First-principles data

Compound  Symmetry  System  Method  Result
Sn₂Si₉C  P3m1  point defect P_Si (site 6 of 9), on 1 of 27 sublattice sites  DFT (r2SCAN)  lattice constant a 3.843 Å; lattice constant c 19.15 Å; mean distance from the doped site to its 4 nearest neighbours 2.339 Å; change in volume per atom -0.398 %
ordered Rb₂K₀.₅Na₀.₅Sb  P6̄m2  point defect As_Sb (next to 3 K and 8 Rb), on 1 of 8 sublattice sites  DFT (r2SCAN)  lattice constant a 5.932 Å; lattice constant c 11.43 Å; mean distance from the doped site to its 11 nearest neighbours 3.704 Å; change in volume per atom -1.858 %
MgZrAl intermetallic  P6̄2m  -  DFT (r2SCAN)  lattice constant a 7.887 Å; lattice constant c 3.321 Å; density 3.968 g/cm³; mean distance to the nearest neighbour 2.864 Å; shortest distance between two atoms 2.798 Å
Mg3CdZn2S6  Cm  Na substituting for Mg (site 1 of 3), 1 in 9  DFT (r2SCAN)  lattice constant a 13.24 Å; lattice constant b 3.941 Å; lattice constant c 11.34 Å; mean distance from the doped site to its 4 nearest neighbours 2.632 Å; change in volume per atom 1.105 %
tantalum tungsten sulfide (TaWS₄)  R3m  point defect P_S (site 4 of 4), on 1 of 16 sublattice sites  r2SCAN+D3(BJ)  lattice constant a 3.251 Å; lattice constant c 36.44 Å; mean distance from the doped site to its 3 nearest neighbours 2.438 Å; change in volume per atom -0.053 %
niobium tungsten aluminum nitride (NbW₄AlN₆)  P3m1  -  DFT (PBEsol)  lattice constant a 2.965 Å; lattice constant c 18.27 Å
Sn₂Ge₃Si₇  Pm  point defect C_Ge (site 2 of 3), on 1 of 6 sublattice sites  DFT (r2SCAN)  lattice constant a 5.578 Å; lattice constant b 3.944 Å; lattice constant c 11.84 Å; mean distance from the doped site to its 4 nearest neighbours 2.034 Å; change in volume per atom -5.323 %
Sc₄As₃Te  Cmmm  point defect I_Te, on 1 of 4 sublattice sites  DFT (r2SCAN)  lattice constant a 7.928 Å; lattice constant b 11.16 Å; lattice constant c 3.931 Å; mean distance from the doped site to its 6 nearest neighbours 2.982 Å; change in volume per atom 0.327 %
copper chromium sulfide (Cu₂CrS₄)  -  point defect Au_Cu in a sheet, on 1 of 8 sublattice sites  DFT (r2SCAN)  lattice constant a 5.286 Å; height between the outermost atoms 2.721 Å; mean distance from the doped site to its 4 nearest neighbours 2.431 Å; change in area per atom 1.665 %
La₄SbS₃  Pmmm  -  DFT (r2SCAN)  lattice constant a 4.283 Å; lattice constant b 6.096 Å; lattice constant c 8.577 Å; density 5.735 g/cm³; mean distance to the nearest neighbour 2.984 Å; mean distance from S to its 6 nearest neighbours 3.013 Å
RbMgCrF6  P312  -  DFT (r2SCAN)  lattice constant a 5.219 Å; lattice constant c 6.111 Å
Pt₂Cu₂Al intermetallic  R3̄m  point defect Pd_Pt, on 1 of 14 sublattice sites  DFT (r2SCAN)  lattice constant a 2.726 Å; lattice constant c 32.10 Å; mean distance from the doped site to its 12 nearest neighbours 2.747 Å; change in volume per atom -0.110 %
RuNi₄Al₅ intermetallic  P4/mmm  point defect Cd_Al (site 3 of 3), on 1 of 20 sublattice sites  DFT (r2SCAN)  lattice constant a 2.934 Å; lattice constant c 14.22 Å; mean distance from the doped site to its 14 nearest neighbours 2.734 Å; change in volume per atom 1.243 %
ZrTiSe3Te  Pm  -  r2SCAN+D3(BJ)  lattice constant a 6.442 Å; lattice constant b 3.716 Å; lattice constant c 12.54 Å
Nb2MoCrN4  Pm  -  DFT (r2SCAN)  lattice constant a 5.003 Å; lattice constant b 2.913 Å; lattice constant c 11.15 Å
MoIr₂Co intermetallic  Cmcm  point defect Rh_Co, on 1 of 8 sublattice sites  DFT (r2SCAN)  lattice constant a 5.413 Å; lattice constant b 9.321 Å; lattice constant c 4.291 Å; mean distance from the doped site to its 12 nearest neighbours 2.691 Å; change in volume per atom 0.824 %